Crystal, Space group, Theory, Volume [Å³ per atom]
PdAuIn2, P4/mmm, DFT (r2SCAN), 18.7